First-principles data

| compound | symmetry | system | expt. | functional | remark | result |
|---|---|---|---|---|---|---|
| Ti3NbCN3 | R3m | - | - | optPBE-vdW | doubtful: it includes the strain energy of another functional's geometry | formation energy per atom -1.51 eV per atom |
| Sc₆AlN₇ | Immm | biaxial ε∥ = +0.8%, (001) plane | - | HSE12s | - | volume 11.0 Å3/atom |
| LiBa₄B₃N₆ | Im-3m | - | - | LDA | - | lowest ω_opt(Γ) (< 0 if imaginary) -164.0 cm-1; relative permittivity εr (electronic contribution, averaged over directions) 4.578; n∞ (orientational average) 2.140; Δn (ne − no) 0.000 |
| Zr₂CoSi₂ | C2/m | [100] axis strained uniaxially by -2% | - | r2SCAN | - | volume 15.8 Å3/atom |
| LaNiAs | P6₃/mmc | - | - | r2SCAN | - | formation energy per atom -1.19 eV per atom |
| α-SnS | Pnma | - | - | LDA | - | lowest ω_opt(Γ) (< 0 if imaginary) 43.75 cm-1 |
| LuSc₃N₄ | P-43m | - | - | PET-MAD-S 1.6+D3(BJ) (machine-learned potential) | - | lowest ω_opt(Γ) (< 0 if imaginary) 159.9 cm-1; isotropic average of the lattice thermal conductivity tensor at 300 K 31.52 W m⁻¹ K⁻¹; directionally averaged lattice thermal conductivity at 300 K without isotope scattering 31.54 W m⁻¹ K⁻¹ |
| BaRu₂Sb₂ | I4/mmm | - | - | HSE06 | without LO-TO splitting | highest optical phonon frequency at Γ 250 cm-1 |
| tin ditelluride (SnTe₂) | P6₃/mmc | - | - | r²SCAN+rVV10+SOC | - | N(E) within ~0.2 eV of EF 0.500 states/eV per atom |
| K₂CuIrH₆ | P-3m1 | - | - | evGW0@PBEsol | - | computed smallest valence-to-conduction band gap at the same k-point 3.743 eV |
| TlNbO3 | P4mm | - | - | evGW0@PBEsol | - | computed smallest valence-to-conduction band gap at the same k-point 3.849 eV |
| LaAu₅ | F-43m | - | - | LDA | - | volume 19.2 Å3/atom |
| zinc-blende InP | F-43m | +3.6% shear strain between [110] and [001] | unstrained InP (sphalerite, F-43m): band gap = 1.35 eV (at Γ) | PBE0-1/3 | - | computed VBM–CBM gap 2.39 eV |
| PdInSn | F-43m | - | - | PET-OMAD-S (machine-learned potential) | - | lowest ω_opt(Γ) (< 0 if imaginary) 129.8 cm-1 |
| TiCu4 | I4/m | - | a = 5.84, c = 3.62 Å (α, D1a, MoNi4 type) | r2SCAN | - | a-axis lattice constant 5.803 Å; lattice parameter c 3.658 Å; density 8.145 g/cm³; average distance from each atom to its closest neighbor 2.575 Å |
| AgCd₂GaSe₄ | I-42m | - | - | r2SCAN | without LO-TO splitting | highest optical phonon frequency at Γ 236 cm-1 |
| IrSi₂ | Pnnm | - | - | HSE06 | - | computed VBM–CBM gap 0.00 eV |
| Hf₂PdSi₂ | Immm | - | - | vdW-DF2 | - | volume 17.6 Å3/atom |
| Mg₄ZnO₅ | I4/m | - | - | PBEsol | - | static dielectric constant ε0 12.0 |
| CaBeSi₂As₄ | I-4 | - | - | PBEsol+D3 | - | formation energy per atom -0.18 eV per atom |
| SnGe₆Si | I-4 | +3% biaxial strain parallel to (001), zero out-of-plane strain | - | SevenNet-0 (machine-learned potential) | - | strain energy 12.82 meV per atom; mean in-plane stress σ∥ (positive = tensile) 2.632 GPa |
| W₄AlC | I422 | - | - | MACE-MPA-0 (machine-learned potential) | - | highest phonon frequency at q = 0 for the cell used in the calculation 486.8 cm-1 |
| zinc monoselenide (ZnSe) | R3m | +2% biaxial strain parallel to (0001), zero out-of-plane strain | unstrained ZnSe (cubic, F-43m): band gap = 2.8 eV | PBEsol | - | computed VBM–CBM gap 1.08 eV |
| CsK2ScP2O8 | P-3m1 | - | - | HSEsol | - | computed smallest valence-to-conduction band gap at the same k-point 6.389 eV |